* clean GaAs(110), neutral B atom on Ga's site, 1.35 nm² cell: RPBE//r2SCAN+rVV10 (remark: r2SCAN+rVV10 missed its lab check) segregation energy from the 6th layer to the outermost layer, negative when segregation is favoured 0.02 eV, segregation energy from the sixth atomic layer to the second atomic layer, negative if favourable -0.05 eV, E_seg (layer 6 → layer 3), negative if favorable -0.08 eV, E(layer 4) − E(layer 6) -0.01 eV
* reaction SiH(CH₃)₃* → Si(CH₃)₃* + H* on Ir(111) precovered with 1.9 hfac per nm², 1.61 nm² cell, hfac: hexafluoroacetylacetonate: harmonic transition-state theory on RPBE//rev-vdW-DF2 (remark: any barrier to entering the layer is left out; may be too fast, as any rise to the separated fragments isn't counted) log10 of the reactive uptake coefficient at 300 °C, excluding site blocking by the layer -22.5
* otherwise clean GaAs(001)-β2(2×4) surface, reaction In(CH3)2* → InCH3* + CH3* (decomposition of an adsorbed fragment; the group's CH3 moves to a surface As atom that is bonded to its site, and its In atom bonds to a surface As atom that is two bonds from its site) at a threefold atom at the trench's edge and the dimer atom that it bears (Ga-CH3 and As-In(CH3)2), surface cell area 2.55 nm²: r2SCAN+rVV10 (remark: other bonds change too; the saddle covers only part of the step; the surface rearranged as it relaxed) TS distance between the C and As atoms that become bonded 2.22 Å, TS distance between the In and As atoms that become bonded 2.81 Å, TS bond length of the In–C bond that is cleaved 2.68 Å, lower-bound estimate of the transition structure's imaginary frequency 136 cm⁻¹
* a shorted capacitor of wurtzite AlN (0001) between IrAl(110) electrodes, 8 cation planes thick, CsCl-type IrAl strained to fit the film, abrupt single-domain model, polarized from bottom to top, with one N vacancy in the outermost layer at the bottom interface, one per 83 Å², neutral cell: RPBE on r2SCAN+rVV10 geometries (remark: not checked against measurements; the electrode is strained by up to 5.8%; an electrode reconstructed) uncorrected E_form per vacancy with μ set by N₂ at 0 K 1.74 eV
* model 2 of the amorphous SiO₂/amorphous InGaZnO₄ heterostructure, O atom (bonded to 1 H at 0.98 Å and 1 Si at 1.66 Å with an angle of 115°; bonded to the added H; 0.4 Å into the amorphous InGaZnO4 from the interface) at an O vacancy with added 2 H (charge +4; 0.2 Å into the amorphous SiO2 from the interface) in a stack: PBEsol ΔSCF on HSE06 geometries (remark: atoms' shifts narrowly missed their lab check; one small model of the interface; atoms move off their sites; the passivant doesn't stay bonded at the defect) O 1s core-level shift with respect to the mean binding energy in the interior of a-InGaZnO₄ without the defect 3.64 eV, ΔE_init(O 1s) relative to the mean binding energy inside defect-free a-InGaZnO₄ 2.25 eV, final-state relaxation component of the oxygen 1s photoemission shift from the average line inside the amorphous InGaZnO₄ before the defect is introduced 1.39 eV
* NiCl₂(101̄4) with a single extra NiCl₂ formula unit, reaction Ni* + 2 Cl* + 2 CH3OH(g) → Ni(OCH3)2(g) + 2 HCl(g) at the added Ni atom (originally bonded to 4 Cl), surface unit cell of 1.44 nm²: RPBE//r2SCAN+rVV10 (remark: r2SCAN+rVV10 missed its lab check on which materials etch; its electronic state is in doubt) overall reaction energy, normalised to the number of atoms removed 1.49 eV
* amorphous oxide with a metal composition of In:Ga:Zn = 1:4:1, O atom (bonded to 3 Ga; 3.00 Å from the defect) at interstitial H (charge +1; as a hydroxyl; nearest metals Ga at 2.5 Å, Ga at 2.5 Å, Ga at 2.8 Å, Ga at 2.8 Å and In at 3.0 Å): HSE06 on r2SCAN geometries (remark: such values missed their lab check; a learned potential made the glass) ¹⁷O C_Q -4.98 MHz
* zinc-blende GaSb, Si_Sb-V_Sb complex, charge-state-specific ground-state geometry: DD-r2SCAN (remark: not checked against measurements) relaxation volume of the defect with charge 0 -28.6 Å3, min. slope of formation energy vs. (001) biaxial tensile strain across orientational variants of the defect, charge 0 79 meV/%, (dE_f/dε_∥)_max over orientations, (001) biaxial strain, tension positive, q = 0 175 meV/%, dE_f/dε for uniaxial stress ∥ [110] (ε > 0 in tension, q = 0, min. over orientations) 24 meV/%, maximum ∂E_form/∂ε over orientations, uniaxial tension along [110] with lateral relaxation, charge state 0 147 meV/%